First-principles data

## hydrogenated amorphous silicon carbide (SiC:H) with 42% H (modelled as Si40C44H60), reaction Si-H + CH3OH → Si-OCH3 + H2 of one molecule with one Si-H bond, at one 1.48 Å bond picked as typical, with the attacked Si bonded to 1 H and 3 C, and the leaving H to 1 Si
transition-state theory on r2SCAN+rVV10 results
remark: not checked against measurements; the glass is a bond-switching model; no tunnelling or back reaction
log10 of the prefactor in s⁻¹ (including the zero-point term, 900 °C): 13.0